First-principles data

* Sn₂Cr₃Se₈ [C2/m, no. 12], neutral tin-site vacancy, supercell of 26 atoms: LDA mean density of states in a window of roughly ±0.4 eV centred on EF 0.572 states/eV per atom, spin polarization P close to the Fermi level 45.85 %, net μ_spin per cell 14.47 μ_B, largest local spin magnetic moment μ_spin 2.850 μ_B